CaCu<sub>4</sub>Ga (space group No. 65); r²SCAN (remark: metallic, and in good metals electrons carry most of the heat); B/G ratio 2.24; longitudinal speed of sound 4.90 km/s; v<sub>t</sub> 2.59 km/s; mean sound speed 2.90 km/s; Debye temperature T<sub>D</sub> 348 K; minimum lattice thermal conductivity 0.91 W m⁻¹ K⁻¹
KNaGdTaO<sub>5</sub> (space group No. 129); r²SCAN; B/G ratio 2.04; longitudinal speed of sound 4.87 km/s; v<sub>t</sub> 2.65 km/s; mean sound speed 2.96 km/s; Debye temperature T<sub>D</sub> 360 K; minimum lattice thermal conductivity 0.95 W m⁻¹ K⁻¹
K<sub>2</sub>ZrAs<sub>2</sub>S<sub>6</sub> (space group No. 147); r2SCAN+rVV10; B/G ratio 1.91; longitudinal speed of sound 4.49 km/s; v<sub>t</sub> 2.49 km/s; mean sound speed 2.77 km/s; Debye temperature T<sub>D</sub> 281 K; minimum lattice thermal conductivity 0.61 W m⁻¹ K⁻¹
RuPt2Al4 (space group R-3m); r²SCAN (remark: metallic, and in good metals electrons carry most of the heat); B/G ratio 1.90; longitudinal speed of sound 5.70 km/s; v<sub>t</sub> 3.17 km/s; mean sound speed 3.53 km/s; Debye temperature T<sub>D</sub> 425 K; minimum lattice thermal conductivity 1.1 W m⁻¹ K⁻¹
CaFeIr (space group Imma); r²SCAN (remark: metallic, and in good metals electrons carry most of the heat); B/G ratio 2.33; longitudinal speed of sound 4.51 km/s; v<sub>t</sub> 2.35 km/s; mean sound speed 2.63 km/s; Debye temperature T<sub>D</sub> 303 K; minimum lattice thermal conductivity 0.76 W m⁻¹ K⁻¹
Sr2MgGa7 (space group P-4m2); r²SCAN (remark: metallic, and in good metals electrons carry most of the heat); B/G ratio 1.54; longitudinal speed of sound 4.37 km/s; v<sub>t</sub> 2.58 km/s; mean sound speed 2.86 km/s; Debye temperature T<sub>D</sub> 306 K; minimum lattice thermal conductivity 0.69 W m⁻¹ K⁻¹
CuCrP<sub>2</sub>S<sub>6</sub> (space group No. 14); r2SCAN+rVV10; B/G ratio 1.68; longitudinal speed of sound 4.68 km/s; v<sub>t</sub> 2.70 km/s; mean sound speed 3.00 km/s; Debye temperature T<sub>D</sub> 330 K; minimum lattice thermal conductivity 0.77 W m⁻¹ K⁻¹
Sr<sub>2</sub>RhIrIn<sub>4</sub> (space group No. 38); r²SCAN (remark: metallic, and in good metals electrons carry most of the heat); B/G ratio 2.12; longitudinal speed of sound 3.46 km/s; v<sub>t</sub> 1.86 km/s; mean sound speed 2.08 km/s; Debye temperature T<sub>D</sub> 214 K; minimum lattice thermal conductivity 0.48 W m⁻¹ K⁻¹
Sc<sub>3</sub>Cu<sub>2</sub>Au (space group No. 123); r²SCAN (remark: metallic, and in good metals electrons carry most of the heat); B/G ratio 2.31; longitudinal speed of sound 4.75 km/s; v<sub>t</sub> 2.49 km/s; mean sound speed 2.78 km/s; Debye temperature T<sub>D</sub> 317 K; minimum lattice thermal conductivity 0.79 W m⁻¹ K⁻¹
La6Sb3Se2S (space group C2/m); r2SCAN+rVV10 (remark: metallic, and in good metals electrons carry most of the heat); B/G ratio 1.80; longitudinal speed of sound 4.31 km/s; v<sub>t</sub> 2.44 km/s; mean sound speed 2.71 km/s; Debye temperature T<sub>D</sub> 257 K; minimum lattice thermal conductivity 0.52 W m⁻¹ K⁻¹
BaSrAuN (space group Cmcm); r2SCAN+rVV10; B/G ratio 2.28; longitudinal speed of sound 3.27 km/s; v<sub>t</sub> 1.72 km/s; mean sound speed 1.92 km/s; Debye temperature T<sub>D</sub> 196 K; minimum lattice thermal conductivity 0.44 W m⁻¹ K⁻¹
ScZr<sub>2</sub>Ga<sub>9</sub> (space group No. 123); r²SCAN (remark: metallic, and in good metals electrons carry most of the heat); B/G ratio 2.67; longitudinal speed of sound 4.58 km/s; v<sub>t</sub> 2.29 km/s; mean sound speed 2.57 km/s; Debye temperature T<sub>D</sub> 297 K; minimum lattice thermal conductivity 0.77 W m⁻¹ K⁻¹
Mn<sub>2</sub>CrGa (space group No. 225); r²SCAN (remark: metallic, and in good metals electrons carry most of the heat); B/G ratio 1.85; longitudinal speed of sound 4.92 km/s; v<sub>t</sub> 2.76 km/s; mean sound speed 3.07 km/s; Debye temperature T<sub>D</sub> 375 K; minimum lattice thermal conductivity 0.98 W m⁻¹ K⁻¹
Y<sub>2</sub>NiSn (space group No. 11); r²SCAN (remark: metallic, and in good metals electrons carry most of the heat); B/G ratio 2.11; longitudinal speed of sound 4.46 km/s; v<sub>t</sub> 2.41 km/s; mean sound speed 2.69 km/s; Debye temperature T<sub>D</sub> 277 K; minimum lattice thermal conductivity 0.62 W m⁻¹ K⁻¹
CsV3O8 (space group P21/m); r²SCAN; B/G ratio 1.89; longitudinal speed of sound 3.73 km/s; v<sub>t</sub> 2.08 km/s; mean sound speed 2.31 km/s; Debye temperature T<sub>D</sub> 281 K; minimum lattice thermal conductivity 0.73 W m⁻¹ K⁻¹
Pr<sub>2</sub>Te<sub>4</sub>O<sub>11</sub> (space group No. 15); r²SCAN; B/G ratio 1.52; longitudinal speed of sound 4.06 km/s; v<sub>t</sub> 2.40 km/s; mean sound speed 2.66 km/s; Debye temperature T<sub>D</sub> 316 K; minimum lattice thermal conductivity 0.79 W m⁻¹ K⁻¹